First-principles data

Gd1 K1 S2 [R-3m]; r2SCAN; magnetic moment: 0.00 μB per atom
Bi1 In1 Se2 [C2/m]; r2SCAN+rVV10; D_calc: 6.63 g/cc; energy relative to competing phases: 42 meV/atom; cohesive energy: 3.13 eV/atom; density of states at the Fermi level: 0.02 per eV per atom
Cd1 Hg2 Mg1 S4 [I-42m]; HSE06; computed minimum direct energy gap: 1.73 eV
Au1 Rh2 Sn4 [C2/m], (100) surface; r2SCAN; surface energy per unit area: 0.99 J m⁻²
As1 Sc3 Te2 [R-3m]; r2SCAN; ΔHf: -1.47 eV/atom
orthorhombic perovskite LaInO3, neutral La vacancy (V_{La}), La-rich limit; r2SCAN; formation energy: 12.80 eV
As1 O48 Sr7 W16 [P1]; r2SCAN+U; magnetic moment: 0.24 μB per atom
Ba3 Mg8 O32 P8 V1 [P-3]; r2SCAN0 (remark: the magnetic order is undecided); magnetic moment: 0.06 μB per atom